Formula & Case & Theory & Remark & Stable charge state across the Si$_{0.75}$Ge$_{0.25}$ band gap [e] \\
\hline
SiO2 on Si0.75Ge0.25(110) strained to Si & Si dangling bond (backed by three Si, a centre of the Pb family) with N in place of the Si near the interface, 1.0 Å into the Si0.75Ge0.25 from interface 1 & r²SCAN & one site in one model; shallow levels aren't counted & 0.00 \\